Computed values

| compound | symmetry | method | result |
|---|---|---|---|
| CrTi2NbN4 | R3m | TPSS | density of states within about 0.2 eV of the Fermi energy 0.414 states/eV per atom; spin polarization around the Fermi energy 1.47 %; maximum local spin moment 2.453 Bohr magnetons |
| Au5SnAs2 | Immm | HSE12s | density of states within about 0.2 eV of the Fermi energy 0.285 states/eV per atom |